First-principles data

1. Mg3Y3Rh2Zn (P31m), Lu replacing Y (Lu_Y), substitution level 1/9: r2SCAN meta-GGA density of states within about 0.4 eV of the Fermi level 0.609 states/eV per atom
2. MgPbSSe (P-6m2), neutral Se-on-Pb antisite, 32-atom cell: r²SCAN+rVV10 mean outward shift of the defect site's first shell of neighbours -0.017 Å, largest shift of a host atom 0.600 Å
3. ScTiO (P4/nmm): SevenNet-l3i5 (machine-learned potential) (remark: doubtful: it relaxed to a cell whose proportions differ from the given one's by over 8%) lowest optical phonon at the zone centre (negative if imaginary) 123.6 cm⁻¹
4. Zr2TiC3 (I4/mmm): SCAN+rVV10 density of states within about 0.4 eV of the Fermi level 0.138 states/eV per atom
5. DyCu4In (F-43m), Y substituting for Dy, 1 in 4: HSE06 hybrid DFT (remark: doubtful: the cells may be in different spin or electronic states, so their differences needn't come from the stated change) density of states within about 0.4 eV of the Fermi level 0.505 states/eV per atom, spin polarisation near the Fermi level -59.53 %, net spin moment of the cell 14.68 μB, largest spin moment on one atom 4.686 μB
6. Al2S2Se (C2/m), ultrathin sheet, layer count 2: r²SCAN+D3(BJ) electron affinity 3.55 eV
7. GaAlP2 (P3m1): r2SCAN meta-GGA lattice constant a 3.852 Å, lattice constant c 6.346 Å
8. Re2S3Se (P-1), ultrathin sheet, layer count 2: HSE06+D3(BJ) computed smallest direct gap 1.777 eV